First-principles data

Formula  Space group  Theory  Mean phonon frequency (Y) [cm-1]  Mean phonon frequency (O) [cm-1]
yttrium monoxide (YO)  R-3m, #166  r2SCAN  161  374